With HSE06-D3(BJ)//r²SCAN+rVV10, we obtain for the etch step (*Si)SiBr3 + HBr(g) → *SiH + SiBr4(g) (HBr breaking the last Si-Si back bond) on (111)-oriented silicon in which every top surface atom carries one H atom (computational cell spanning 1.15 nm² in the surface plane) (remark: its k-points omit Γ, so the gap may be too wide) a calculated electronic band gap of the thin slab prior to the step, with surface states included of 1.85 eV, an E_HOMO − E_vac of the slab before reaction of -5.60 eV, a lowest unoccupied level of the slab relative to the vacuum level before reaction of -3.75 eV, a calculated HOMO–LUMO gap of the thin slab after the step (including surface states, any gaseous product removed) of 1.85 eV, a slab HOMO energy vs. vacuum after reaction, with any gas-phase product removed of -5.27 eV and a slab LUMO energy vs. vacuum after reaction, with any gas-phase product removed of -3.42 eV.